Q: What does HSE06 with spin-orbit coupling where it matters, over all directions give for MgCdGe$_{2}$P$_{4}$ (No. 82) (carriers: electrons)?
A: The average electron effective mass is 0.35 m_e.

Q: What does HSE06 with spin-orbit coupling where it matters, over all directions give for Ge6AsTe6Br3 (R3m) (carriers: electrons)?
A: The average electron effective mass is 0.56 m_e.